Calculated properties

* Co2Cu5 (I4/mmm), (110) surface, 8.8 Å film: r2SCAN density of states within about 0.2 eV of the Fermi energy 0.502 states/eV per atom, spin polarisation in the vicinity of the Fermi level -39.41 %, largest single-site spin moment (m_max) 2.012 μ_B
* Ti2TaSi6 (C222), (001) surface, 13.1 Å film: HSE03 density of states within about 0.2 eV of the Fermi energy 0.438 states/eV per atom
* Zr2VFe3(10-10) surface (P63/mmc, No. 194), thickness t = 13.0 Å: WC (remark: doubtful) density of states within about 0.2 eV of the Fermi energy 1.166 states/eV per atom, spin polarisation in the vicinity of the Fermi level -4.90 %, largest single-site spin moment (m_max) 2.444 μ_B
* Ag2CuInS4(100) surface (I-4, No. 82), thickness t = 8.4 Å: HSE06 density of states within about 0.2 eV of the Fermi energy 0.276 states/eV per atom
* Ca3IrIn3Ge2 (P-62m), (10-10) surface, 6.3 Å film: r2SCAN+SOC density of states within about 0.2 eV of the Fermi energy 0.754 states/eV per atom
* Fe3GaAl (R-3m), (10-11) surface, 16.7 Å film: r2SCAN density of states within about 0.2 eV of the Fermi energy 0.465 states/eV per atom, spin polarisation in the vicinity of the Fermi level -10.24 %, largest single-site spin moment (m_max) 2.720 μ_B
* MoO2, (110) film, about 10 Å thick, with Se for the outermost O: optB88-vdW density of states within about 0.2 eV of the Fermi energy 0.561 states/eV per atom
* In5Te2Se2S (R3m), (11-20) surface, 8.3 Å film: optB88-vdW density of states within about 0.2 eV of the Fermi energy 0.263 states/eV per atom
* HfZrMoZn (P4mm): HSE12+SOC density of states within about 0.2 eV of the Fermi energy 0.686 states/eV per atom, Fermi velocity averaged over the Fermi surface 4.664 10⁵ m/s
* La3P2 (R-3m): r2SCAN+SOC density of states within about 0.2 eV of the Fermi energy 0.901 states/eV per atom
* niobium disulfide (R3m, No. 160): HISS density of states within about 0.2 eV of the Fermi energy 0.502 states/eV per atom
* FeCo6Ni2, thin film exposing the (001) face, thickness t ≈ 10 Å (ordered-cell indices): LDA density of states within about 0.2 eV of the Fermi energy 1.296 states/eV per atom, spin polarisation in the vicinity of the Fermi level -62.01 %, largest single-site spin moment (m_max) 2.353 μ_B
* Pd8In, (110) film, about 12 Å thick ({100} on the underlying cubic axes): PBEsol density of states within about 0.2 eV of the Fermi energy 1.273 states/eV per atom
* Ta2NbRu2Cu(110) surface (P4mm, No. 99), thickness t = 8.5 Å: HSE12s density of states within about 0.2 eV of the Fermi energy 0.500 states/eV per atom
* PtPd3Se8 (C2/m), sheet, 2 layers: r2SCAN density of states within about 0.2 eV of the Fermi energy 0.334 states/eV per atom
* Ti3Cu2Al4 (C2/m), (001) surface, 20.3 Å film: BEEF-vdW density of states within about 0.2 eV of the Fermi energy 0.621 states/eV per atom
* SrCuIn3(100) surface (I4mm, No. 107), thickness t = 4.5 Å: r2SCAN density of states within about 0.2 eV of the Fermi energy 0.780 states/eV per atom
* UIr3 (Pm-3m), (111) surface, 11.6 Å film: LDA+SOC density of states within about 0.2 eV of the Fermi energy 1.118 states/eV per atom
* SrPt2CuSi2(10-10) surface (P-3m1, No. 164), thickness t = 14.4 Å: mBEEF density of states within about 0.2 eV of the Fermi energy 0.433 states/eV per atom
* TiNi4P2(001) surface (P42/mnm, No. 136), thickness t = 3.5 Å: SOGGA density of states within about 0.2 eV of the Fermi energy 1.027 states/eV per atom
* MgPd4Sn2 (R-3m), (0001) surface, 21.7 Å film: PBEsol density of states within about 0.2 eV of the Fermi energy 0.457 states/eV per atom
* dimolybdenum carbide (Pnnm, No. 58): PBEsol density of states within about 0.2 eV of the Fermi energy 0.553 states/eV per atom
* AuAg2Sn(100) surface (I-4m2, No. 119), thickness t = 6.5 Å: HISS density of states within about 0.2 eV of the Fermi energy 0.250 states/eV per atom
* dihafnium nitride (Pnnm, No. 58): HSE06 density of states within about 0.2 eV of the Fermi energy 0.316 states/eV per atom